Computed values

| Crystal | Functional | Result |
|---|---|---|
| Rh_Cu defect 1.2 Å below the Cu(110) surface | rev-vdW-DF2 | z(Rh) − z(top atoms of clean surface) -1.12 angstrom; off-centre displacement of the rhodium atom 0.04 angstrom; minimum Rh–Cu interatomic distance 2.53 angstrom; Rh Bader charge -0.37 e; largest host-lattice atomic displacement u<sub>max</sub> 0.06 angstrom |
| Rh_Mo defect 5.2 Å below the Mo(111) surface | rev-vdW-DF2 | z(Rh) − z(top atoms of clean surface) -5.20 angstrom; off-centre displacement of the rhodium atom 0.01 angstrom; minimum Rh–Mo interatomic distance 2.63 angstrom; Rh Bader charge -0.88 e; largest host-lattice atomic displacement u<sub>max</sub> 0.05 angstrom |